Computed values

r2SCAN run on Sn3AuY3 (space group C2/m, monoclinic) finished: states at the Fermi level = 0.44 per eV per atom
r2SCAN+U run on K2Na2NpO4 (space group C2/m) finished: sizes of spin moments (with spin-orbit coupling, Np) = 2.46 μB, net spin moment (with spin-orbit coupling) = 2.86 μB per formula unit
r2SCAN+rVV10 run on ZrCs2I2Br4 (space group I4/mmm, tetragonal) finished: field gradient Vzz (Cs) = 1.39 ×10²¹ V/m², field gradient's asymmetry (Cs) = 0.00, quadrupole coupling size (Cs) = 0.115 MHz, highest NQR line (Cs) = 0.025 MHz, field gradient Vzz (Zr) = 3.73 ×10²¹ V/m², field gradient's asymmetry (Zr) = 0.00
r2SCAN+U run on Mg2MnO4 (space group Cmmm) finished: Neel temperature = 29 K, mean field temperature = 91 K, Curie Weiss temperature = 74 K, magnon bandwidth = 35 meV, fastest magnon speed = 1.5 km/s, slowest magnon speed = 0.58 km/s